DFT results

crystal & space group & lab value & theory & result \\
\hline
MgC2O4 & P21/c & - & r²SCAN+rVV10 & lowest optical phonon frequency 118 cm⁻¹; ω$_{max}$(Γ) with LO–TO splitting 1781 cm⁻¹; total hyperbolic bandwidth 413 cm⁻¹; frequency of the softest polar mode 191 cm⁻¹ \\
Ba2LuPaO6 & Fm-3m & - & HSE06 & computed E$_g$ (direct) 5.40 eV \\
NiAs-type magnesium telluride & P6$_3$/mmc, #194 & MgTe (β, wurtzite, P63mc): static permittivity 6.1 & r²SCAN+rVV10 & static ε$_r$ 18 \\
altaite (lead telluride) & - & refractive index 5.66 (at 10000 nm, 300 K) & r²SCAN, of the electrons alone, at long wavelengths & birefringence 0.000; n 4.843 \\
V$_3$GeN & Cmcm, #63 & - & r2SCAN & magnetic moment per atom 0.0 μB per atom \\
InPtPa & P-62m, #189 & - & r2SCAN & volume per atom 22 Å³/atom \\
TiRu2Al2 & I4/mmm & - & r2SCAN & volume per atom 14 Å³/atom \\
Cu$_2$La & P6/mmm, #191 & - & PBEsol & coherence length ξ of the defect-free superconductor 2651 nm; λ × mean-squared phonon energy 56 meV²; defect-free London length λ$_L$ 45 nm; Allen–Dynes logarithmic average frequency 9.4 meV \\
Ga$_4$Ti$_2$Hf & I4/mmm, #139 & - & r2SCAN & magnetic moment per atom 0.0 μB per atom \\
MgZr2CF4 & R-3m & - & r²SCAN+rVV10 & photon-energy span of the optically clear window above the lowest-lying plasmon mode 0.05 eV; photon-energy span of the hyperbolic band 2.09 eV; metric chroma (C*) 44; CIELAB L* 77; colour coordinate a* 2; CIELAB b* 44 \\
Th$_2$NaSe$_6$ & Pmm2, #25 & - & r²SCAN+rVV10, from the optical spectrum & free-carrier plasma frequency ω$_p$ 4.04 eV \\
Cu$_2$Ca$_2$I & P-6m2, #187 & - & r2SCAN & magnetic moment per atom 0.0 μB per atom \\
ordered BiI$_{0.5}$Cl$_{0.5}$ & C2/m, #12 & - & r²SCAN+D3 & volume per atom 37 Å³/atom \\
Li2(OH)Cl & P4mm & - & vdW-DF-cx & formation energy per atom -1.7 eV/atom \\
PNO$_5$ & Pnma, #62 & - & r²SCAN+rVV10 & volume per atom 12 Å³/atom \\
In2P2S6 & R3 & - & r²SCAN+rVV10 & mass per unit volume 3.32 g/cc; ΔE vs. competing phases 132 meV per atom; cohesive energy 3.49 eV/atom \\